First-principles data

With r²SCANh, we obtain for TlInO2 (space group Ima2) a computed VBM–CBM gap of 2.70 eV. With PBEsol+DMFT, we obtain for MnIn$_2$SnO$_6$ (space group R3, #146) (+3% equibiaxial strain in (10$\bar{1}$0), other strain components zero) a computed VBM–CBM gap of 1.64 eV. Calculations on MoTe2 (space group C2/m) with r²SCAN+rVV10 yield a computed VBM–CBM gap of 0.00 eV. Experiment gives MoTe2 (phase not stated) a band gap of 1.0 eV (layer-type structure). Calculations on B2 CaO with SCAN+rVV10 yield a computed VBM–CBM gap of 3.25 eV. Measurements on CaO (Fm-3m) find a band gap of 7.03 eV. With TPSSh, we obtain for BaF$_2$ (space group P6$_3$/mmc, #194) a computed VBM–CBM gap of 7.24 eV. When BaF2 (cubic fluorite, Fm-3m) is measured, the band gap is 11.0 eV. Calculations on ordered Ga$_{0.25}$Al$_{0.75}$P$_{0.75}$As$_{0.25}$ (space group Pm, #6) with DFT-PBEsol yield a computed VBM–CBM gap of 1.21 eV. Calculations on TaPd (space group P4/nmm, #129) (+3% (001) biaxial strain) with MN12-SX yield a computed VBM–CBM gap of 0.00 eV. Calculations on PbTiO$_3$ (space group Amm2, #38) with DFT-HSE06 yield a computed VBM–CBM gap of 3.06 eV. Calculations on Ca$_4$Cd$_2$As$_2$BiSb (space group Cm, #8) (fixed Ca$_4$Mg$_2$As$_2$BiSb cell) with PBE0 yield a computed VBM–CBM gap of 1.66 eV. With DFT-PBEsol, we obtain for Y$_4$AgAuZn$_2$ (space group Pmm2, #25) a computed VBM–CBM gap of 0.00 eV. Calculations on YPd2Al (space group P63/mmc) (+2% biaxial strain in the (0001) plane, other dimensions held) with BLYP yield a computed VBM–CBM gap of 0.00 eV. Calculations on Co$_6$GaAl$_5$ (space group Cmmm, #65) (+1% equibiaxial strain in (001), other strain components zero) with HISS yield a computed VBM–CBM gap of 0.00 eV. Calculations on Ti$_5$Al$_{11}$ (space group P4mm, #99) (+2.4% uniaxial deformation along [110]) with DFT-HSE06 yield a computed VBM–CBM gap of 0.00 eV. With vdW-DF-cx, we obtain for ordered Si$_{0.5}$Sn$_{0.5}$ (space group P6$_3$mc, #186) a computed VBM–CBM gap of 0.18 eV. With HISS, we obtain for SrPtH$_4$ (space group Immm, #71) ([001], [100] shear strain component = +2.25%) a computed VBM–CBM gap of 2.85 eV. Calculations on ordered Hf$_{0.5}$Ti$_{2.5}$C$_2$ (space group P3m1, #156) (under 16 GPa pressure) with DFT-HSE06 yield a computed VBM–CBM gap of 0.00 eV. Calculations on ordered In$_{1.5}$Al$_{0.5}$NP (space group Cm, #8) (fixed In$_3$AlN$_2$As$_2$ cell) with DFT-HSE06 yield a computed VBM–CBM gap of 0.00 eV. Calculations on KAgC2N2 (space group R-3m) (-1% uniaxial strain along [1-100]) with DFT-HSE06 yield a computed VBM–CBM gap of 4.63 eV. With DFT-r2SCAN, we obtain for MnFe$_2$Co$_4$Pt$_2$ (space group P3m1, #156) a computed VBM–CBM gap of 0.00 eV. With DFT-HSE06, we obtain for GaAl$_4$N$_2$P$_3$ (space group I$\bar{4}$m2, #119) a computed VBM–CBM gap of 0.60 eV. Calculations on K$_2$Ag$_2$CuPdS$_4$ (space group Cm, #8) with BEEF-vdW yield a computed VBM–CBM gap of 0.00 eV. With DFT-HSE06, we obtain for CsSiN (space group P4/nmm, #129) a computed VBM–CBM gap of 3.57 eV. With r²SCAN0, we obtain for Al$_6$N$_5$Sb (space group R3, #146) a computed VBM–CBM gap of 3.29 eV. With BEEF-vdW, we obtain for Hf$_2$Zr$_2$O (space group P4/mmm, #123) a computed VBM–CBM gap of 0.00 eV.